{"compound": "UO3", "space_group": "P6/mmm", "method": "r2SCAN+U", "total magnetic moment per atom [μB/atom]": 0.0}
{"compound": "ordered Rb0.5K0.5Br", "space_group": "Fm-3m", "method": "r2SCAN0", "total magnetic moment per atom [μB/atom]": 0.0}
{"compound": "TlInTeSe", "space_group": "Fmmm", "method": "rev-vdW-DF2", "total magnetic moment per atom [μB/atom]": 0.0}
{"compound": "Li4RuH6", "space_group": "Im-3m", "method": "r2SCAN+rVV10", "total magnetic moment per atom [μB/atom]": 0.0}
{"compound": "Ga2SnBi2", "space_group": "R3m", "method": "DFT-r2SCAN", "total magnetic moment per atom [μB/atom]": 0.0}
{"compound": "Cs2BaEuI6", "space_group": "P2_1/c", "method": "DFT-PBE", "total magnetic moment per atom [μB/atom]": 0.7}
{"compound": "infinite-layer BaCuO2", "method": "DFT-r2SCAN", "total magnetic moment per atom [μB/atom]": 0.0}
{"compound": "NaNiMnO4", "space_group": "R-3m", "method": "DFT-r2SCAN", "total magnetic moment per atom [μB/atom]": 0.0}
{"compound": "TiTc2Al", "space_group": "Fm-3m", "method": "DFT-r2SCAN", "total magnetic moment per atom [μB/atom]": 0.0}
{"compound": "Re2FeB", "space_group": "Cmcm", "method": "DFT-r2SCAN", "total magnetic moment per atom [μB/atom]": 0.6}
{"compound": "CaMnBi2", "space_group": "P4/nmm", "method": "r2SCAN+rVV10", "total magnetic moment per atom [μB/atom]": 0.0}
{"compound": "LaBiOSe2", "space_group": "P4/nmm", "method": "DFT-r2SCAN", "total magnetic moment per atom [μB/atom]": 0.0}
{"compound": "TlPb3O4", "space_group": "P4mm", "method": "DFT-r2SCAN", "total magnetic moment per atom [μB/atom]": 0.0}
{"compound": "Lu3Os", "space_group": "Pnma", "method": "DFT-r2SCAN", "total magnetic moment per atom [μB/atom]": 0.0}
{"compound": "CrSb3", "space_group": "Im-3", "method": "DFT-r2SCAN", "remark": "the magnetic order is undecided", "total magnetic moment per atom [μB/atom]": 0.8}
{"compound": "Na2CaCl4", "space_group": "Imma", "method": "DFT-r2SCAN", "total magnetic moment per atom [μB/atom]": 0.0}
{"compound": "KFe2Ni2As4", "space_group": "Pmma", "method": "DFT-r2SCAN", "total magnetic moment per atom [μB/atom]": 0.0}
{"compound": "Rb2HfSb2", "space_group": "Ibam", "method": "DFT-PBE", "total magnetic moment per atom [μB/atom]": 0.0}
{"compound": "MnRhIr", "space_group": "P4mm", "method": "DFT-r2SCAN", "total magnetic moment per atom [μB/atom]": 0.0}
{"compound": "U2B2C", "space_group": "R-3m", "method": "DFT-r2SCAN", "remark": "the magnetic order is undecided", "total magnetic moment per atom [μB/atom]": 0.0}
{"compound": "ZrGeO4", "space_group": "I41/a", "method": "DFT-PBE", "total magnetic moment per atom [μB/atom]": 0.0}
{"compound": "MoP2", "space_group": "C2/m", "method": "DFT-PBE", "total magnetic moment per atom [μB/atom]": 0.0}
{"compound": "HB3O5", "space_group": "Pca2_1", "method": "DFT-r2SCAN", "total magnetic moment per atom [μB/atom]": 0.0}
{"compound": "MnVF6", "space_group": "R-3", "method": "DFT-PBE", "total magnetic moment per atom [μB/atom]": 0.0}